Computed values

## Sc<sub>3</sub>Pd<sub>2</sub>Zn(110) surface in P4/mmm, 7.0 Å film
LDA results
remark: doubtful
DOS within ~0.2 eV of E<sub>F</sub>: 0.769 states/eV per atom

## La<sub>2</sub>PtCu<sub>3</sub>Al<sub>4</sub> in C222
r2SCAN+rVV10 results
DOS within ~0.4 eV of E<sub>F</sub>: 0.601 states/eV per atom

## ilmenite-type LiNbO3 in R-3
optB88-vdW results
formation energy from the elements: -2.87 eV per atom
measured: LiNbO3 (R3c): formation enthalpy -1338 kJ/mol

## TiMnIrGe in F-43m, (110) surface, 10.5 Å film
GGA-PBEsol results
vacuum work function: 4.49 eV

## Hf<sub>3</sub>Zr<sub>4</sub>CN<sub>6</sub> in P1, neutral missing zirconium atom (site 1 of 4), 28-atom cell
OFR2 results
DOS within ~0.4 eV of E<sub>F</sub>: 0.258 states/eV per atom

## Ta<sub>2</sub>CN in P-6m2, neutral native nitrogen interstitial, 32-atom cell
vdW-DF-C09 results
DOS within ~0.4 eV of E<sub>F</sub>: 0.311 states/eV per atom

## Ge<sub>5</sub>Si<sub>7</sub> in P2, germanium-site gallium (site 1 of 3), 1 in 10
GGA-PBEsol results
substitution energy E<sub>sub</sub>: 0.42 eV

## Zr<sub>2</sub>RhAu<sub>6</sub>(001) surface in C2/m, 6.2 Å film
HSE06 results
calculated energy band gap: 0.00 eV

## Sc2Te3 in Immm, (010) surface, 14.4 Å film
r²SCAN results
calculated E<sub>g</sub>^dir: 0.734 eV

## CoPd<sub>2</sub>(110) surface in Immm, 10.9 Å film
r²SCAN results
surface formation energy: 1.58 J/m²

## Ta<sub>4</sub>Mo, (001)-oriented slab, about 8 Å thick ({100} on the underlying cubic axes), with V for the outermost Ta
LDA (VWN) results
DOS within ~0.2 eV of E<sub>F</sub>: 1.061 states/eV per atom

## Ti<sub>2</sub>MoCo<sub>2</sub>IrSi<sub>3</sub> in Pm
GGA-PBEsol results
DOS within ~0.4 eV of E<sub>F</sub>: 0.762 states/eV per atom
energy of mixing ΔE<sub>mix</sub> (reference states: Ti<sub>2</sub>MoCo<sub>3</sub>Si<sub>3</sub> and Ti<sub>2</sub>MoIr<sub>3</sub>Si<sub>3</sub>, both in space group Amm2): -1.378 meV atom⁻¹

## Pd<sub>3</sub>Au<sub>4</sub> in Immm, neutral palladium-on-gold antisite (next to 4 Au and 8 Pd), 35-atom cell, Au-rich
r2SCAN+SOC results
remark: doubtful: it includes the strain energy of another functional's geometry
E<sub>form</sub>: 0.53 eV

## Li<sub>2</sub>OsCl<sub>6</sub> in R-3
rVV10 results
remark: without LO-TO splitting
highest Γ-point phonon frequency: 326 cm^-1

## InGa<sub>4</sub>AlP<sub>6</sub> in Pmm2, gallium-site tin (site 2 of 4), 1 in 8
BLYP+D3 results
remark: doubtful: it includes the strain energy of another functional's geometry
substitution energy E<sub>sub</sub>: 1.97 eV

## CaHgO2 in R-3m, (11-20) surface, 7.1 Å film
r2SCAN+SOC results
calculated E<sub>g</sub>^dir: 3.059 eV

## RhCo3 in P4/mmm
GGA-PBEsol results
net spin moment: 1.38 μB per atom

## TaNb3Mn2Ru6 in I4mm
PBEsol+SOC results
DOS within ~0.4 eV of E<sub>F</sub>: 0.746 states/eV per atom
largest on-site spin moment: 3.529 μ_B
maximum absolute site-resolved orbital moment m<sub>orb</sub>: 0.024 μ_B
energy of mixing ΔE<sub>mix</sub> (reference states: Ta<sub>2</sub>MnRu<sub>3</sub> and Nb<sub>2</sub>MnRu<sub>3</sub>, both in space group P4/mmm): -0.027 meV atom⁻¹

## YScCu, (110)-oriented slab, about 12 Å thick (on the ordered crystal's own axes), with Pd for the outermost Cu
r²SCAN results
calculated energy band gap: 0.00 eV

## SrCuAs(11-20) surface in P-6m2, 4.2 Å film
HSE06 results
remark: doubtful: this k-mesh is coarse for a metal
ionisation energy: 3.36 eV

## Ag<sub>3</sub>CuAl<sub>2</sub>(110) surface in P4mm, 8.6 Å film
GAM results
vacuum work function: 4.24 eV

## Hf<sub>2</sub>Ta<sub>2</sub>AlC<sub>3</sub> in P6<sub>3</sub>/mmc, hafnium-site zirconium, 6.25% Zr
GGA-PBEsol results
DOS within ~0.4 eV of E<sub>F</sub>: 0.255 states/eV per atom

## TaMoReSe<sub>6</sub> in Cm
PET-OMAD-S+D3(BJ) (machine-learned potential) results
volume: 18.9 A^3/atom

## ordered InAs<sub>0.75</sub>Sb<sub>0.25</sub> in I-42m, arsenic-site tin (site 2 of 2), 1 in 12
GGA-PBEsol results
remark: doubtful
net spin magnetization integrated over the cell: 0.193 μ_B
largest on-site spin moment: 0.034 μ_B